[PBEsol] alpha-cristobalite SiO2 (101) surface carrying 4.9 × 10¹⁴ single silanols/cm², band of the O-H stretch of OH bonded to Ir and Si (one mode per cell) at the reacting site after the step O-H* + Ir(EtCp)(cod) → O-Ir(cod)* + EtCpH (cod = 1,5-cyclooctadiene), lateral cell size 1.6 nm² (remark: another conformer than in r2SCAN+rVV10; the product may have lower forms): mean length of the stretching bonds = 0.991 Å